- AgAuS2(010) (space group C2/m, no. 12), 3.6 Å thick: DFT (r2SCAN) average nearest-neighbor distance 2.299 Å, separation of the film's two opposite outermost atomic planes 2.404 Å, shortest interatomic contact 2.249 Å
- Hf2Mo2C3(001) (space group C2/m, no. 12), 15.6 Å thick: DFT (r2SCAN) average nearest-neighbor distance 2.113 Å, separation of the film's two opposite outermost atomic planes 13.91 Å, shortest interatomic contact 1.934 Å
- Fe2IrAl3(110) (space group P4/mmm, no. 123), 6.2 Å thick: DFT-PBEsol average nearest-neighbor distance 2.476 Å, separation of the film's two opposite outermost atomic planes 4.377 Å, shortest interatomic contact 2.412 Å
- half-Heusler ScNiBi(110), 6.5 Å thick: DFT (r2SCAN) average nearest-neighbor distance 2.602 Å, separation of the film's two opposite outermost atomic planes 4.819 Å, shortest interatomic contact 2.468 Å
- MgTeMoO6 (space group P2_12_12, no. 18), two-dimensional (2D) nanosheet, thickness of 2 layers: r2SCAN+rVV10 average nearest-neighbor distance 1.841 Å, geometric thickness (center to center of the outermost atoms) 16.37 Å, average spacing between adjacent layers 8.833 Å
- RuGeSi(001) (space group P4/nmm, no. 129), 21.5 Å thick: DFT (r2SCAN) average nearest-neighbor distance 2.453 Å, separation of the film's two opposite outermost atomic planes 19.81 Å, shortest interatomic contact 2.375 Å
- Ag3In(100) (space group I4/mmm, no. 139), 4.2 Å thick: DFT-PBEsol average nearest-neighbor distance 2.858 Å, separation of the film's two opposite outermost atomic planes 2.367 Å, shortest interatomic contact 2.843 Å
- CrCu8 (space group I4/mmm), (001) surface, 7.3 Å film: DFT (r2SCAN) average nearest-neighbor distance 2.484 Å, separation of the film's two opposite outermost atomic planes 5.816 Å, shortest interatomic contact 2.449 Å